| Formula | Theory | Remark | 0 K thermochemical limit for the reaction [eV] |
|---|---|---|---|
| gas-phase ion-pair formation e⁻ + SiH2(NMe3) → SiH(NMe3)⁺ + H⁻ + e⁻ | CCSD(T)//ωB97X-D3(BJ) | not checked against measurements | 8.52 |
| gas-phase dissociative electron attachment e⁻ + Si(vinyl)2 → Si(vinyl) + C2H3⁻ | B2GP-PLYP-D3(BJ)//ωB97X-D3(BJ) | not checked against measurements | 3.06 |